{"compound": "Mg2Ge5ZnO8", "space_group": "P4mm", "method": "TASK", "median energy of the optical transitions [eV]": 6.857}
{"compound": "NbWRu2Rh2", "space_group": "Imm2, #44", "method": "r2SCAN+rVV10", "remark": "doubtful: it includes the strain energy of another functional's geometry", "formation energy [eV/atom]": 0.13}
{"compound": "Ir5CoAl4", "space_group": "P4/mmm, #123", "system": "at 20 GPa", "method": "PBEsol+DMFT", "largest lasting moment of a d shell in the paramagnet [μB]": 1.651, "largest instantaneous moment of a d shell [μB]": 1.923}
{"compound": "Na3CrH6", "space_group": "C2/m, #12", "system": "-0.5% biaxial strain in the (001) plane", "method": "HSE06+BSE", "median energy of the optical transitions [eV]": 6.080}
{"compound": "Mg4LaAl3", "space_group": "P4/mmm, #123", "system": "-3% biaxial strain in the (100) plane", "method": "DFT-r2SCAN", "lattice constant c [Å]": 8.850, "density [g/cm³]": 2.844, "mean distance to the nearest neighbour [Å]": 2.772, "shortest distance from Al to its first shell of neighbours [Å]": 2.446, "longest distance from Al to its first shell of neighbours [Å]": 2.803, "strain normal to the (100) plane [%]": 1.980}
{"compound": "Na2TlSbO4", "space_group": "I-42m, #121", "method": "MS1", "calculated band gap [eV]": 2.69}
{"compound": "PbHg4SeTe4", "space_group": "Imm2, #44", "system": "on the lattice of CdHg4SeTe4", "method": "DFT-HSE06", "calculated smallest direct gap [eV]": 1.282}
{"compound": "La2SnBr2", "space_group": "R-3m, #166", "system": "+2% biaxial strain in the (0001) plane, other dimensions held", "method": "mBEEF", "calculated band gap [eV]": 0.61}